Calculated properties

Formula, Symmetry, System, Theory, Result, experiment
ordered Nb₀.₄Ta₀.₆C, "C2/m, #12", -, DFT-r2SCAN, formation energy per atom -0.72 eV/atom, -
CdI2, -, "sheet, +2.25% biaxial strain in its plane", DFT-PBE, computed E_gap 2.54 eV, -
ScIn₂GaN₄, "P3m1, #156", "biaxially strained by +2.4% in the (0001) plane, cell otherwise fixed", CHGNet 0.3.0 (machine-learned potential), "energy relative to the unstrained structure 12.69 meV/atom; average in-plane normal stress (+ tensile, − compressive) 5.551 GPa", -
Ba₂H₃NS₆, "P6̄2m, #189", -, HSE06@PBE, computed lowest direct bandgap 1.716 eV, -
A15 Mo₃Ga, -, -, rSCAN, DOS near E_F (about ±0.2 eV) 0.428 states/eV per atom, -
NaAgO2, C2/m, +4.5% shear strain between [010] and [100], HSE06@PBE, computed E_gap 2.29 eV, -
PbCaHf₂O₆, "P4/mmm, #123", at 6 gigapascals, DFT-PBEsol, volume change -3.075 %, -
Cd₂VO₄, "Fmmm, #69", constrained to the Cd₂MnO₄ lattice, DFT-PBEsol, mean distance to the closest neighbouring atom 1.958 Å; mean bond length between the V site and its 6 nearest neighbours 1.866 Å, -
BiS₂, "C2/m, #12", "biaxial ε_∥ = +1%, (001) plane", PBE+D3, "energy relative to the unstrained structure 1.694 meV/atom; average in-plane normal stress (+ tensile, − compressive) 1.102 GPa", -
In2YAl3N6, Cm, +0.5% biaxial strain in the (001) plane, DFT-PBEsol, electron effective mass m* 0.21 m_e, -
InAl₂Sb₃, "P3m1, #156", -, PBEsol+D3, orientationally averaged effective hole mass (harmonic average) 0.127 m_e, -
Ca₆N₂PAs, "P4/mmm, #123", -, DFT-PBEsol, unit cell dimension a 4.690 Å; lattice constant c 9.380 Å; density 3.013 g/cc; mean distance to the closest neighbouring atom 2.536 Å, -
LiSnO₃, "P4mm, #99", -, DFT-PBEsol, volume 13.3 Å3/atom, -
ZrTaC2, R-3m, -, DFT-PBEsol, volume 11.7 Å3/atom, -
SnS2, Fd-3m, -, DFT-r2SCAN, computed lowest direct bandgap 1.594 eV, "SnS2 (CdI2 type, P-3m1): smallest direct gap 2.88 eV (single crystal, forbidden direct transitions, optical absorption)"
ordered Ge₀.₇₅Si₀.₂₅O₂, "P2, #3", "biaxial ε_∥ = +1%, (001) plane", PET-OMat-S (machine-learned potential), volume 9.2 Å3/atom, -